Simulation summary

PBEsol gives Zr2CN [P4/mmm] (+2.25% uniaxial strain parallel to [100]) a density of states at the Fermi level of 0.245 states/eV per atom, a mean Fermi velocity of 7.920 10⁵ m/s, an energy relative to the unstrained cell of 7.725 meV/atom and a uniaxial stress, positive in tension of 8.953 GPa.